Simulation summary

[r²SCAN + spin-orbit coupling] orthorhombic BaLaCuS3 in Pnma, conduction electrons: absolute Seebeck coefficient S(T = 900 K) at doping level N = 1e+18 cm⁻³ = -618 μV K⁻¹, absolute Seebeck coefficient S(T = 900 K) at doping level N = 1e+19 cm⁻³ = -424 μV K⁻¹, absolute Seebeck coefficient S(T = 900 K) at doping level N = 1e+20 cm⁻³ = -229 μV K⁻¹, absolute Seebeck coefficient S(T = 900 K) at doping level N = 1e+21 cm⁻³ = -62 μV K⁻¹